Simulation summary

LDA run on NiCuZnAl (space group P4mm, no. 99), substitutional Sn on the Al site, 1 out of 8 finished: density of states within about 0.4 eV of the Fermi energy = 0.342 states/eV per atom
LDA run on zinc-blende BeS (space group F-43m), Sb substituting for S, 1 in 27 (remark: doubtful: the moment doesn't fit the electron count, so bands are partly filled on this k-mesh) finished: calculated maximum gap around the Fermi energy = 1.698 eV, calculated HOMO-LUMO gap = 0.000 eV [experiment: undoped BeS (F-43m): band gap = 5.5 eV]